Calculated properties

orthorhombic ordered Rb0.5Li0.5Br in Immm, #71, -1.5% uniaxial strain along [100] | r2SCAN | longest distance from Br to its first shell of neighbours 2.557 Å | mean transverse strain 0.401 %
monoclinic Br2ICl in C2/m, #12, -3% biaxial strain in the (001) plane | HSE06+D3 | longest distance from Br to its first shell of neighbours 2.703 Å | strain normal to the (001) plane 3.023 %